When the initial uptake of HfCl4 after the inhibitor 3-hexyne (100 Pa; a full layer wherever it stays) on bare Cu(111) versus hydroxylated monoclinic ZrO2(-111), with 4.5 bridging OH per nm² (precursor at 10 Pa) is calculated with transition-state theory on r2SCAN+rVV10 (no better than guessing on published processes) (remark: this method missed its lab check on sticking probabilities; first steps on ideal surfaces, not a film's selectivity; the limits are for a further step that takes 1 s or no time; this approach missed its lab check on selectivity; uptake on Cu(111) is rough; uptake on ZrO2 is rough), the lower limit of log10 of the uptake-rate ratio Cu(111)/ZrO2 at 250 °C is -10.5, the lower limit of log10 of the uptake-rate ratio Cu(111)/ZrO2 at 350 °C is -11.3, the upper limit of log10(R_Cu(111)/R_ZrO2) for uptake at 250 °C is -0.1 and the upper limit of log10(R_Cu(111)/R_ZrO2) for uptake at 350 °C is -0.3.